Simulation summary

Calculations on MnCr2SiSe6 (space group R3) ((0001)-plane biaxial strain: +1%) with HSE06 yield a volume of 20.7 Å³ per atom.